DFT results

Task: estimate the r2SCAN+rVV10 result for the (010) orthorhombic ZnCdSb₄ surface (space group F222, No. 22) (remark: may be polar).
Answer: surface formation energy 0.6 J/m^2

Task: estimate the HSE result for tetragonal Ga₂ReGe (space group P4₂/mnm, No. 136) (temperature: 300).
Answer: phonon thermal conductivity along c at 300 K from Boltzmann transport calculations with the HSE06 hybrid functional 6.46 W/(m·K) and κ_L enhancement of the isotopically pure crystal over natural abundance at 300 K in HSE06 2.2 %